Simulation summary

r2SCAN predicts that LaNiRu (Imma) has a shear modulus G of 31 GPa and a Young's modulus of 86 GPa. r²SCAN+rVV10 gives monoclinic Bi6 La1 S12 Sb1 (P2_1/m, monoclinic) a shear modulus G of 20 GPa and a Young's modulus of 51 GPa.